CsSc3Ru2Sn (space group I4/mmm, tetragonal) by PBEsol => calculated band gap 0.0 eV
VCo2B4 (space group Immm, orthorhombic), (101) surface plane, spin-unpolarized by r2SCAN => surface energy γ 2.7 J m⁻²
NiHfO3 (space group R-3, rhombohedral) by r2SCAN+U => average volume per atom 11 A^3/atom
CsCa3BiTi3Ta2O16 (space group P-1) by r2SCAN => enthalpy of formation -3.1 eV/atom
B2SO6 (space group I4/m) by r2SCAN+rVV10 => average volume per atom 11 A^3/atom
CoNi2 (space group P6_3/mmc, hexagonal), (0001) surface plane by r2SCAN (remark: on (0001), with the saddle 0.40 eV below the gas) => dissociative adsorption barrier of gas-phase H2S (r2SCAN) 0.00 eV
Ac3BiS3 (space group R3c, rhombohedral) by r2SCAN+rVV10 => density 8.04 g cm⁻³, E_hull (compound itself excluded from the hull) 62 meV/atom, cohesive energy 5.46 eV/atom
Ti2Ru4SnGe (space group P4/mmm), (100) surface by r2SCAN (remark: may be polar) => surface energy γ 2.3 J m⁻²
ErTa7O19 (space group P-6c2, hexagonal) by DD-r2SCANH (remark: 4f levels left out) => calculated band gap 5.5 eV
Bi12RhTa2ReO28 (space group P1), (001) surface by r2SCAN => surface energy γ 0.6 J m⁻²
CuMgBeAlS4 (space group Pc, monoclinic) by r2SCAN => m_h* along the lightest direction 2.92 m_0, maximum eigenvalue of the hole effective-mass tensor 7.32 m_0, VB1–VB2 splitting at the VBM 0.04 eV
ZnSi3C2N2 (space group Pmn2_1, orthorhombic) by r2SCANh => net magnetization 0.0 Bohr magnetons per atom
Nb2Mn2FeSi (space group Cmcm, orthorhombic) by r2SCAN => shear modulus μ 115 GPa, Young's modulus E 281 GPa
Na4ZnTeO6 (space group C2/m, monoclinic) by HSE06 => average volume per atom 12 A^3/atom
Sr2Cd2P2Se (space group R-3m, rhombohedral) by r2SCAN => density 4.95 g cm⁻³, E_hull (compound itself excluded from the hull) 2 meV/atom, cohesive energy 3.36 eV/atom
LiY3Sc4Si3Te (space group P4/nmm) by r2SCAN => density 4.00 g cm⁻³, E_hull (compound itself excluded from the hull) 44 meV/atom, cohesive energy 4.65 eV/atom, DOS at the Fermi level 0.53 per eV per atom
MgRhTl (space group Pmma) by r2SCAN => net magnetization 0.0 Bohr magnetons per atom
VFeOsAl (space group F-43m, cubic), (110) surface plane, spin-unpolarized by r2SCAN => E_vac − E_F 4.8 eV
MgGa2SiN4 (space group Pmn2_1, orthorhombic), (230) surface plane by r2SCAN => surface energy γ 1.9 J m⁻²
CoSn2 (cobalt distannide) (space group I4/mcm, tetragonal), (110) surface plane, slab: large by RPBE => E_ads(H) from RPBE 0.10 eV
Ag8Ru8O27 (space group P-4m2) by r2SCAN => net magnetization 0.0 Bohr magnetons per atom
Ca10(O2)(PO4)6 (space group P1, triclinic) by HSE06 => calculated smallest valence-to-conduction band separation at the same k-point 4.87 eV
AlAsO3 (aluminum arsenite) (space group P6_322, hexagonal) by r2SCAN+rVV10 => net magnetization 0.0 Bohr magnetons per atom
AcHf2NbN4 (space group R-3m, rhombohedral) by r2SCAN => shear modulus μ 143 GPa, Young's modulus E 352 GPa
Th3ON2Te2 (space group P-4m2, tetragonal) by HSE06 => calculated band gap 1.1 eV
Bi2Sb2SiO8 (space group Pcca, orthorhombic) by r2SCAN => shear modulus μ 35 GPa, Young's modulus E 87 GPa
Sc4Ti15WN20 (space group P4/m), neutral N vacancy, N-rich by r2SCAN => energy of formation 1.4 eV
Al2PI2Cl (space group I-42d, tetragonal) by r2SCAN => density 3.32 g cm⁻³, cohesive energy 3.33 eV/atom
Ba3SiO (space group R-3c, rhombohedral) by r2SCAN+rVV10 => net magnetization 0.0 Bohr magnetons per atom
SrMg2Br6 (space group P-31m, trigonal) by HSE06 => calculated band gap 5.4 eV
MgAl2O4 (magnesium aluminate) (space group I4_1/amd, tetragonal), (112) surface plane by r2SCAN (remark: may be polar) => surface energy γ 1.7 J m⁻² [expt.: MgAl2O4 (spinel, Fd-3m): mean surface energy 1.8 J/m² (surface enthalpy, derived indirectly, oxide melt solution calorimetry)]
Lu3Ag2Zn2 (space group I4/mmm, tetragonal), (001) surface plane by r2SCAN => surface energy γ 1.3 J m⁻²